## WMoSe4 (Pmmn), sheet, 1 layer
GLLB-SC results
remark: doubtful
electron band mass: 0.48 m_0

## MoWSTe3 (P3m1)
PBE results
computed E_gap (HOMO-LUMO): 0.153 eV

## B3AlP2As2 (Cm), (010) surface, 6.8 Å film
PBEsol results
ionization potential (IP): 5.19 eV

## PtTiSi2 (010) (Pmn21), thickness t = 5.5 Å
PBE+rVV10L results
mean density of states in a window of roughly ±0.2 eV centred on EF: 0.804 states/eV per atom

## ordered SnSe0.5Te0.5 (R-3m), Va_Te^{0} center, simulation box of 28 atoms
PBEsol results
average outward breathing displacement of the defect's nearest neighbours: -0.202 Å
largest atomic shift in the host crystal: 0.397 Å

## ordered Ge0.7Si0.3 (Cm), Va_Ge^{0} center (site 1 of 4), simulation box of 30 atoms
PBEsol results
average outward breathing displacement of the defect's nearest neighbours: -0.615 Å
largest atomic shift in the host crystal: 2.223 Å

## CuCo (10-10) (P63/mmc), thickness t = 8.6 Å
SevenNet-0 (machine-learned potential) results
surface energy σ: 1.64 J m⁻²

## In3Ag2 (P-3m1)
PET-OMat-S (machine-learned potential) results
compression modulus: 52 GPa

## ordered Si0.5Ge0.125Sn0.375 (Cm), Va_Si^{0} center (site 2 of 3), supercell size: 32 atoms, reference: pure elements
PBE results
defect formation enthalpy ΔHf: 1.35 eV

## Cu2SO4 (dicopper sulfate) (Fddd), isolated sheet, 3-layer
r2SCAN+D3(BJ) results
electron band mass: 0.77 m_0

## AlSc4YN6 (Pm)
PBEsol results
formation enthalpy: -1.83 eV per atom

## Ta2HfC3 (I4/mmm), Zr_Hf center, 1-in-5 replacement
r2SCAN results
mean density of states in a window of roughly ±0.4 eV centred on EF: 0.279 states/eV per atom